Q: What does DFT-HSE06 give for a substitutional antimony impurity at the indium site in ordered In0.5Al0.5P [No. 115]?
A: The emission FWHM at room temperature for electron capture in charge state +2 is 0.32 eV.